Zr adatom on Cu(111) by r²SCAN+rVV10 (remark: functionals disagree on its spin) -> nearest-neighbour distance to Cu at the preferred adsorption site 2.46 Å, elevation above the unadsorbed surface's outermost atom at the energetically lowest site 1.94 Å, Bader charge at the most stable site 1.06 e, absolute Hirshfeld spin moment of the adatom at its most stable site 1.34 Bohr magnetons